Calculated properties

Crystal  Symmetry  Method  Remark  Enthalpy of formation [eV atom⁻¹]
In4Al3P6Sb  Cm, no. 8  r2SCAN+D3(BJ)-ATM  doubtful: it includes the strain energy of another functional's geometry  -0.45
Sr2ZrAlO6  Fm-3m, no. 225  DFT (LDA)  -  -3.34